## the reaction cyclo[C(C(C)(CH3))CCHC(CH3)(O)CHCH]* → cyclo[C(C(C)(CH2))CCHC(CH3)(O)CHCH]* + H* on Ru(10-11)
RPBE//rev-vdW-DF2 results
remark: not checked against measurements
energy change of the surface reaction, each species adsorbed on its own: 0.05 eV

## monoclinic hafnium oxide (P2$_{1}$/c), Na substitutional on Hf (NaHf), charge state -3
DFT (r2SCAN) results
on-site IFC of Na (softest axis): 5.6 eV/Å²
intermediate principal value of the onsite force-constant tensor Φ$_{ii}$ of the sodium atom: 7.2 eV/Å²
maximum principal value of the onsite force-constant tensor Φ$_{ii}$ of the sodium atom: 8.0 eV/Å²

## unsupported ($\bar{1}$11) nanosheet comprising 5 cationic layers of m-Hf$_{0.5}$Zr$_{0.5}$O$_{2}$ (P21/c), ordering: alternating Hf/Zr planes, cell: 1×2, adsorbates: none
r2SCAN+rVV10 results
remark: not checked against measurements; the k-mesh can miss a band edge
average ionization potential of the two surfaces: 6.83 eV
χ (mean of both faces): 2.85 eV
calculated band-gap energy (counting any surface states): 3.98 eV

## low-density amorphous InGaZnO$_{4}$ (5.24 g/cm³), O atom (bonded to 1 Ga and 2 Zn at 1.83 to 1.97 Å), melt-quench model no. 6, without defects
LAK on r2SCAN geometries results
remark: such values missed their lab check; a learned potential made the glass
nuclear quadrupole coupling constant C_Q of ¹⁷O: 4.83 MHz

## a-In–Ga–Zn–O with cation ratio In:Ga:Zn = 2:1:3, Zn atom (bonded to 4 O at 1.92 to 2.04 Å), melt-quench model no. 2, without defects
DFT (r2SCAN) results
remark: such values missed their lab check; a learned potential made the glass
zinc-67 quadrupolar coupling C_Q: 15.8 MHz
EFG asymmetry parameter η: 0.81

## Hf$_{0.5}$Zr$_{0.5}$O$_{2}$:La (Pca2₁, 18.8% cation-site substitution, 4.69% of O sites vacant for charge balance), cell and ions relaxed to zero stress, single Hf$_{13}$Zr$_{13}$La$_{6}$O$_{61}$ SQS cell, single-domain state, 1 along the long axis, 3 along P measured from the fluorite phase
hybrid DFT (HSE06) results
remark: not checked against measurements; the polar phase is strongly distorted
elastic stiffness C$_{11}$: 298 GPa
elastic stiffness C$_{22}$: 330 GPa
elastic stiffness C$_{33}$: 334 GPa
elastic stiffness C$_{23}$: 118 GPa
elastic stiffness C$_{13}$: 100 GPa
elastic stiffness C$_{12}$: 114 GPa

## Al–I bond cleavage in adsorbed Al(CH$_{3}$CH(CH$_{2}$)CH$_{3}$)I to give adsorbed Al(CH$_{3}$CH(CH$_{2}$)CH$_{3}$) and I on Al/Sc-terminated Al$_{3}$Sc(111)
harmonic transition-state theory on optB88-vdW//rev-vdW-DF2 results
remark: the same calculation in rev-vdW-DF2 missed its lab check on barriers
base-10 logarithm of the forward reaction rate constant in s⁻¹ at 200 °C: 11.9
base-10 logarithm of the forward reaction rate constant in s⁻¹ at 300 °C: 12.1
base-10 logarithm of the forward reaction rate constant in s⁻¹ at 400 °C: 12.1
base-10 logarithm of the per-site reverse rate constant in s⁻¹ at 300 °C and unit coverages: 11.3

## SiH$_{4}$ on Cl-functionalized α-cristobalite SiO$_{2}$(101) (4.9 Cl per nm²), undissociated, 0.61 molecules/nm²
ωB97M-V//r2SCAN+rVV10 results
remark: not checked against measurements
adsorption energy E$_{ads}$ (negative = exothermic): -0.26 eV

## c-silicon, Ru interstitial (Ru$_{\mathrm{i}}$), charge 0, spin 1, about Td symmetry, nucleus: Si with 4 Si at 2.35 to 2.36 Å, 5.93 Å from the atom with the most spin, mean of 12 alike
DD-PBE0 on HSE06 geometries results
local spin population from Voronoi analysis: 0.006 electrons

## reaction MoO$_{2}$I$_{2}$* + H* → MoO$_{2}$I* + HI* on Mo(110) precovered with 10.7 H per nm², supercell area of 1.12 nm²
rev-vdW-DF2 results
remark: this method missed its lab check on clean surfaces' barriers; it may split as it lands; only an estimate, as no saddle converged
transition-state energy relative to the separately adsorbed reactants: 2.39 eV

## gas-phase dissociative electron attachment e⁻ + ZnH(NMe2) → Zn(NMe2) + H⁻
B2GP-PLYP-D3(BJ)//ωB97X-D3(BJ) results
remark: not checked against measurements
thermodynamic threshold energy at 0 K: 2.88 eV

## (0001) surface of β-Si$_{3}$N$_{4}$ with NH$_{2}$ and NH coverages of 6.0 and 6.0 nm⁻², C atom (bonded to 3 H and C; one of 8 alike) of intact adsorbed Ti(OiPr)4, coverage = 0.67/nm2
PBEsol ΔSCF on r2SCAN+rVV10 geometries results
remark: not checked against measurements
core-level C 1s binding-energy shift (relative to C bonded to 3 H and C in gaseous Ti(OiPr)4): -1.21 eV